Within GGA-PBEsol, Ag4Tl2KRbTe4 (#12) is found to have an average nearest-neighbor distance at the 3-coordinate Ag site of 2.740 Å.